We ran PBE+U on V4Si2O11 (space group P1) and found that its volume is 10.7 Å³ per atom.